Calculations on NiNbTaP (P2₁/m) with r²SCAN yield a L* (CIELAB colour) of 76, a colour parameter a* of 2, a CIELAB yellow-blue coordinate b* of 1 and a metric chroma C*ab of 2.

With r²SCAN, we obtain for NiRh4ZnGa2 (P4/mmm) an Im ε_inter at ħω = 3 eV of 14 and an Im ε_inter at ħω = 5 eV of 5.1.

Calculations on CrW₃B₂ (Fmm2) with r²SCAN yield a reflectance (λ = 450 nm) of 52 %, a reflectance (λ = 550 nm) of 53 %, a reflectance (λ = 633 nm) of 55 % and a reflectance (λ = 650 nm) of 55 %.

With r2SCAN+SOC, we obtain for HgCsGeSe₃ (C2/m) a spin-orbit-induced spin splitting in the valence band of 0.00 meV, a valence-band spin-splitting coefficient α of 0.00 eV Å, a magnitude of the conduction-band spin splitting of 0.00 meV and a conduction-band spin-splitting coefficient α of 0.00 eV Å.

Calculations on Sr3YIr8 (R3m) with r²SCAN yield an enthalpy of formation of -0.46 eV per atom.

Calculations on Ca₂NF (I4₁/amd) with r²SCAN yield an enthalpy of formation of -2.27 eV per atom.

Calculations on CuPtSbSe3 (P212121) with r²SCAN yield a number of electrons in occupied 3d states per Cu atom of 9.7, a band center ε_3d − E_VBM of occupied Cu states of -2.09 eV, a number of electrons in occupied 5d states per Pt atom of 8.8, a band center ε_5d − E_VBM of occupied Pt states of -3.25 eV, a number of electrons in occupied 5s states per Sb atom of 1.9 and a band center ε_5s − E_VBM of occupied Sb states of -8.78 eV.

With r2SCAN+rVV10, we obtain for SrRbCsI₄ (I4mm) a Rb quadrupolar coupling constant CQ (absolute value) of 5.40 MHz, a highest nuclear quadrupole resonance frequency of rubidium of 2.70 MHz, a Vzz(Sr) of -1.34 ×10²¹ V/m², an electric field gradient asymmetry η at the strontium nucleus of 0.00, a Sr quadrupolar coupling constant CQ (absolute value) of 9.88 MHz and a highest nuclear quadrupole resonance frequency of strontium of 1.65 MHz.